Computed values

dicobalt germanide(001) slab (space group P4/nmm), t_film = 5.8 Å by r2SCAN => density of states within about 0.2 eV of the Fermi level 0.701 states/eV per atom, spin polarisation near the Fermi level -24.62 %, largest spin moment on one atom 1.613 μB
V6IrNi (space group Pm-3), Au-on-Ir substitution (Au(Ir)), site fraction 1/4 by LDA => density of states within about 0.4 eV of the Fermi level 1.157 states/eV per atom
ordered Mg0.5Zn0.5O (space group P4/nmm) by r2SCAN => volume 9.5 Å³ per atom
TaAlN2 (space group P3m1) by r2SCAN => volume 11.8 Å³ per atom
Bi2S2Te (space group R-3m), sheet, 1-layer-thick film by HSE06+BSE => binding energy of the lowest direct exciton 0.294 eV, energy of the lowest bright exciton 1.613 eV
Sc2GeO5 (space group C2/c) by PBEsol => formation energy -2.95 eV per atom
Al3P2As (space group P-4m2), neutral Al-on-As antisite defect (Al(As)), 48-atom cell, chemical potentials of the pure elements by LDA (remark: doubtful: it includes the strain energy of another functional's geometry) => formation energy 3.40 eV
Y3Cu3Sb4 (space group I-43d), Bi-on-Sb substitution (Bi(Sb)), site fraction 1/16 by r2SCAN => lattice constant a 9.582 Å, mean distance from the doped site to its 3 nearest neighbours 2.723 Å, change in volume per atom 0.442 %
RuCo2PtAl4 (space group C2/m), Ni-on-Co substitution (Ni(Co)), site fraction 1/8 by PBEsol => substitution energy -0.07 eV
Ni2AgSi, (110) film, ≈8-Å-thick layer with the outermost Ag substituted by Cu, indices in the ordered crystal's lattice basis by r2SCAN => density of states within about 0.2 eV of the Fermi level 0.428 states/eV per atom
TaNbVN3 (space group P3m1), C-on-N substitution (C(N)) (next to 3 Nb and 3 Ta), with 16.7% carbon by r2SCAN (remark: doubtful: two programs disagree under PBEsol) => refractive index at 589 nm 4.432, extinction coefficient at 589 nm 1.878, extinction coefficient at 193 nm 2.392
BaPdGa (space group P63/mmc) by PET-OMat-S (machine-learned potential) => elastic constant C44 10.75 GPa, Poisson's ratio (Hill average) 0.396
BaYB12 (space group Fm-3m), K-on-Ba substitution (K(Ba)), site fraction 1/4 by OFR2 => substitution energy 1.72 eV
Ag2ZnF5(001) slab (space group Cmcm), t_film = 5.3 Å by HSE06 => computed band gap 0.00 eV
CaIr2RhAl4 (space group R-3m) by LDA (remark: doubtful: it includes the strain energy of another functional's geometry) => formation energy -0.82 eV per atom
Ca2AgIn (space group Pmma), (110) surface, 9.1 Å film by PBEsol => density of states within about 0.2 eV of the Fermi level 0.742 states/eV per atom
WRh3(10-10) slab (space group P63/mmc), t_film = 9.4 Å by r2SCAN => density of states within about 0.2 eV of the Fermi level 0.921 states/eV per atom
NbW3S6Se2 (space group Imm2), Mo substituting for W (next to 6 S), 1 in 6 by HSEsol => density of states within about 0.4 eV of the Fermi level 0.192 states/eV per atom
SrMgPt2Zn (space group I-4m2), Ca-on-Sr substitution (Ca(Sr)), site fraction 1/5 by WC (remark: doubtful: it includes the strain energy of another functional's geometry) => substitution energy 0.08 eV
BaSF (space group C2/m), Cs-on-Ba substitution (Cs(Ba)), site fraction 1/8 by PBEsol => substitution energy 3.35 eV
LuMn2Ge2(100) slab (space group I4/mmm), t_film = 3.8 Å by HSE06 => density of states within about 0.2 eV of the Fermi level 0.376 states/eV per atom, spin polarisation near the Fermi level -6.38 %, largest spin moment on one atom 3.905 μB
Ta2Mo2S3Se5 (space group P3m1), neutral Ta-on-Mo antisite (site 2 of 2), 36-atom cell by optB88-vdW => density of states within about 0.4 eV of the Fermi level 0.482 states/eV per atom
Sc3RuPd2 (space group P4/mmm), neutral Pd vacancy (V(Pd)), 24-atom cell, chemical potentials of the pure elements by PET-MAD-S 1.6 (machine-learned potential) => formation energy 2.47 eV
SrYAgSTe2(010) slab (space group Cmcm), t_film = 21.4 Å by HISS => ionization potential 4.12 eV